First-principles data

| formula | space group | case | functional | remark | result | observed |
|---|---|---|---|---|---|---|
| NaAg2RuBr8 | P2/m, #10 | - | r²SCAN+rVV10 | - | cell volume per atom 26.8 Å³/atom | - |
| orthorhombic CaH2 | - | Fe(Ca) defect | r²SCAN with HSE06 band edges | further charges may be stable | E_ZPL (electron capture, initial charge +1) 2.06 eV; Franck-Condon shift dFC for capture of an electron by a center of charge +1 0.72 eV; average phonon energy for electron capture in charge state +1 115 meV; lower limit on the Huang–Rhys factor for electron capture by a center of charge +1 6.3; configuration-coordinate crossing-point barrier for electron capture by the +1 charge state 0.63 eV; photoluminescence peak energy for radiative recombination of a conduction-band electron with the defect in charge state +1 1.34 eV | - |
| monoclinic ZrO2 | P21/c | Ca on Zr's site next to Sr on Zr's site | DFT-HSE06 | the host may rearrange around Ca_Zr–Sr_Zr(0) | metastable (-/0) level relative to the valence band maximum 1.72 eV; metastable (-/0) level's depth below the conduction band minimum 3.49 eV | - |
| Ga3BN4 | Cm, #8 | (010) surface, Ga3BN4-terminated, with Ga3BN4 beneath | DFT-r2SCAN | - | empty surface state depth below EC 0.43 eV; azimuthally averaged tensile surface stress -0.4 N/m | - |
| α-Al2O3 | - | Ca(Al)-V(Al) associate | DFT-HSE06 | Ca_Al–v_Al(+2) can rearrange into a lower defect; the host may rearrange around Ca_Al–v_Al(+2); Ca_Al–v_Al(+1) can rearrange into a lower defect; a lower state of Ca_Al–v_Al(+1) may be missing; Ca_Al–v_Al can rearrange into a lower defect | (+/2+) level relative to the valence band maximum 0.36 eV; (+/2+) level's depth below the conduction band minimum 7.75 eV | - |
| C14H11CsO4 | C2/c, #15 | - | r²SCAN+rVV10 | - | layer-to-layer distance in the crystal 14.02 Å; shortest distance between atoms in adjacent layers 2.40 Å | - |
| Y3GaS6 | Cmc21, #36 | Si(Ga) defect, in the growth that favours it most | r²SCAN with HSE06 band edges | - | formation energy ΔEf with the Fermi level at the center of the bandgap -0.06 eV | - |
| NaGdO2 | I41/amd | (101) surface, ending in Na over O, from the bulk band edges | DFT-HSE06 | - | VBM depth below vacuum 5.51 eV | - |
| HgCdS2 | Pna21 | S on Hg's site | r²SCAN+rVV10 with HSE06 band edges | - | unpaired-spin count for q = +2 0.00; unpaired-spin count for q = +1 1; unpaired-spin count for q = 0 0.00; unpaired-spin count for q = -2 0.00 | - |
| Sr3Ti2O5F4 | I4/mmm | (101) surface, ending in F over TiO, from the bulk band edges | DFT-HSE06 | - | conduction band minimum below the vacuum level 4.23 eV | - |
| Ag2HgGeSeS3 | Cm, #8 | (110) surface, terminated by half a layer of Hg, with Se beneath and, on the other side, terminated by half a layer of Hg, with S beneath | DFT-r2SCAN | - | average surface energy of the two slab faces 0.29 J m-2; average isotropic surface stress (positive = tensile) 0.0 N/m | - |
| rock salt GaN | Fm-3m, #225 | (311) surface, terminated by half a layer of N, with Ga beneath, from the bulk band edges | DFT-HSE06 | - | conduction band minimum below the vacuum level 4.57 eV | GaN (wurtzite, P63mc): electron affinity 4.2 eV |